First-principles data

When Na2TiGeO5 (P4/nmm) (element: Na, temperature: 600, vacancies: 2) is calculated with PET-MAD corrected by r2SCAN, by classical dynamics, the activation energy of sodium self-diffusion with 2% vacancies on the sodium sublattice from molecular dynamics with a DFT-corrected interatomic potential is 0.40 eV. We ran PET-MAD corrected by r2SCAN+rVV10, by classical dynamics on Na3ScBr6 (P-31c) (remark: the mean slope of a curved Arrhenius plot) and found that its activation energy of sodium self-diffusion with 2% vacancies on the sodium sublattice from molecular dynamics with a DFT-corrected interatomic potential is 0.75 eV.